First-principles data

melt-quenched amorphous La<sub>20.5</sub>Al<sub>12</sub>Ti<sub>6.2</sub>O<sub>61.2</sub> by r2SCAN+rVV10 (remark: a learned potential made the glass) → density 5.110 g/cm3, Young's modulus 84.311 GPa, average coordination number of the cations 5.825, mean bond length 2.257 Å, formation energy -3.541 eV per atom